Computed values

With r2SCAN ΔSCF on r2SCAN+rVV10 geometries, we obtain for a C atom (in C5H13O2Si; bonded to 2 H and 2 C) of reacted Si(nPr)(OMe)3 (split into C5H13O2Si (on W) and CH3O (on W)) on bare W(110) (coverage 0.67 per nm²) (remark: not checked against measurements; other products may be lower) an initial-state part of the C 1s shift (relative to C bonded to 2 H and 2 C in gaseous Si(nPr)(OMe)3, after adding the adsorbate-free surface's work function) of 0.89 eV.
With rev-vdW-DF2, we obtain for the band of the antisymmetric deformation of CH3 bonded to Si (6 modes per cell) at the reacting site after the step O-H* + SiMe3(NMe2) → O-SiMe3* + HNMe2 on α-quartz SiO2(0001) with 9.7 geminal silanols per nm² (cell covering 1.4 square nanometres) (remark: not checked against measurements; the product may have lower forms) an IR intensity per cell with the field normal to the surface of 7.4 km/mol.
Calculations on an O atom (neighbours Zn at 1.96 Å (which has 4 O), Zn at 1.96 Å (4 O), Zn at 2.00 Å (4 O), Zn at 2.08 Å (5 O)) in amorphous In-Zn-O with In:Zn = 1:5 (quenched structure 5, no defects) with LAK ΔSCF on r2SCAN geometries (remark: not checked against measurements; a learned potential made the glass) yield an O 1s core-level binding energy shift relative to the O average in the defect-free film of -0.13 eV.
With r2SCAN+rVV10, we obtain for isolated Ga atom on substrate-free 1T-ZrS2 single layer with a cross-layer S vacancy pair on nearest-neighbour top and bottom sites (remark: this method missed its lab check; the empty opening is metastable) an E_sheet + E_free atom − E_sheet+atom at the most stable site of 2.36 eV, a lowest-energy-site energy with respect to bulk gallium of 0.67 eV and an energy change from an adatom on the pristine sheet to the most stable site of 0.12 eV.